According to r2SCAN, triclinic ordered RuAl₀.₇₅In₂.₂₅ (space group P1) (+2.4% biaxial strain in the (001) plane, other dimensions held) has a theoretical VBM–CBM gap of 0.2 eV. According to WC, V2RhSi2 (space group P4/mbm) (on the lattice of Ti2RhSi2) has a near-Fermi-level density of states (DOS, window half-width ≈ 0.2 eV) of 0.816 states/eV per atom, a degree of spin polarisation around EF of 34.48 % and a maximum atom-resolved spin moment of 1.129 μ_B. According to SevenNet-l3i5 (machine-learned potential), monoclinic W₅MoNb₄Ta₂ (space group Cm) has a ΔHf of -0.1 eV atom⁻¹. According to PBEsol, WPd2In (space group P4/mmm) has a mean atomic volume of 16 Å3/atom. According to HSE06, orthorhombic PbSc (space group Cmcm) has a mean atomic volume of 25 Å3/atom. At the HSE06 level, trigonal V₂SiMoC₄ (space group P3m1) (-1.5% biaxial strain in the (0001) plane) shows a near-Fermi-level density of states (DOS, window half-width ≈ 0.2 eV) of 0.280 states/eV per atom, a strain energy of 5.235 meV/atom and an average in-plane stress (tensile positive) of -4.925 GPa. According to r2SCAN, monoclinic Cd₂Sr₃BaSb₄ (space group Cm) has a mean atomic volume of 35 Å3/atom. According to HSE06+D3(BJ), trigonal Sn₂S₂SeTe (space group P3m1) (-0.5% uniaxial strain along [1-100]) has a mean atomic volume of 24 Å3/atom.